Computed values

polar o-phase of ZrO$_2$ (Pca2₁), (111) film, biaxial in-plane strain of -3% by LDA (remark: not checked against measurements) -> computed energy band gap 3.95 eV
cation-codoped polar orthorhombic ZrO$_2$ containing La (6.25% of cation sites) and Nb (6.25% of cation sites), stress-free, one SQS (Zr$_{28}$La$_2$Nb$_2$O$_{64}$), homogeneous switching, polar layers become spacers and spacers become polar by HSE06 on r2SCAN+rVV10 geometries -> computed energy band gap (at the transition state) 4.71 eV